DFT results

Ge1 O12 Sr4 Ti3 (P4/mmm) by r²SCAN -> formation energy -3.21 eV per atom
monoclinic SrNb2O6 by r²SCAN -> bulk modulus 120 GPa
Be1 Cd2 S4 Zn1 (Pc) by r²SCAN -> density 4.30 g/cm³, energy above competing phases 19 meV/atom, cohesive energy 3.33 eV/atom
Co1 Mn1 Rh1 Sb1 (P4/nmm), neutral missing Co atom, cobalt-rich environment by r²SCAN -> formation energy -0.07 eV